NbAu4 (I4/m), -0.8% uniaxial strain along [001] | PET-OMat-S (machine-learned potential) | average volume per atom: 17.8 A^3/atom
InSe (C2/m) | r2SCAN+D3(BJ) | average volume per atom: 29.4 A^3/atom